- monoclinic hafnium dioxide, substitutional nitrogen impurity at the oxygen site, 3-fold Hf-coordinated O site, mean distance 2.08 Å, total magnetic moment 1 μB for q = +6 and 0 μB for q = +5, metastable configuration for q = +5: r²SCAN (remark: it has rearranged away from the named sites; an unsure charge correction; one charge would lose its carrier to a band; from an extrapolated curve; such values missed their lab check) reorganisation energy λ for q = +6, starting at the q = +5 equilibrium geometry 1.46 eV, Huang–Rhys S of the final charge state +6 after a vertical transition at the geometry of charge state +5 47
- diamond cubic elemental silicon, substitutional magnesium impurity, M_tot = 2 μ_B at q = 0, M_tot = 1 μ_B at q = -1: HSE (remark: the spin is unsure; such values missed their lab check) reorganisation energy λ for q = 0, starting at the q = -1 equilibrium geometry 0.12 eV, Huang–Rhys S of the final charge state 0 after a vertical transition at the geometry of charge state -1 5.7, effective phonon energy ħΩ in charge state 0, along the 0/-1 configuration coordinate 21 meV, reorganisation energy λ for q = -1, starting at the q = 0 equilibrium geometry 0.15 eV, Huang–Rhys S of the final charge state -1 after a vertical transition at the geometry of charge state 0 5.6, effective phonon energy ħΩ in charge state -1, along the 0/-1 configuration coordinate 27 meV
- alpha-quartz silicon(IV) oxide (space group #154), complex of a vacancy on the oxygen sublattice and a substitutional sulfur impurity at the oxygen site, M_tot = 0 μ_B at q = 0, M_tot = 1 μ_B at q = -1: DD-r2SCAN (remark: the same atoms are lower as another defect; such values missed their lab check) reorganisation energy λ for q = 0, starting at the q = -1 equilibrium geometry 1.85 eV, Huang–Rhys S of the final charge state 0 after a vertical transition at the geometry of charge state -1 64, effective phonon energy ħΩ in charge state 0, along the 0/-1 configuration coordinate 25 meV, reorganisation energy λ for q = -1, starting at the q = 0 equilibrium geometry 1.55 eV, Huang–Rhys S of the final charge state -1 after a vertical transition at the geometry of charge state 0 50, effective phonon energy ħΩ in charge state -1, along the 0/-1 configuration coordinate 26 meV
- β-trisilicon tetranitride (space group #176), rhodium in an interstitial position, M_tot = 1 μ_B at q = +2, M_tot = 2 μ_B at q = +1: r²SCAN (remark: from an extrapolated curve; such values missed their lab check) reorganisation energy λ for q = +2, starting at the q = +1 equilibrium geometry 0.74 eV, Huang–Rhys S of the final charge state +2 after a vertical transition at the geometry of charge state +1 12